Calculated properties

crystal & symmetry & functional & remark & excess enthalpy over a mechanical mixture of Immm Pb₂GeTe₃ and Immm Pb₂GeSe₃ [meV/atom] \\
\hline
Pb₄Ge₂TeSe₅ & C2/m, #12 & r2SCAN & doubtful: the cell and its end members may not have kept one structure & 3.569 \\
Pb2GeTeSe2 & C2/m & OFR2 & - & 4.139 \\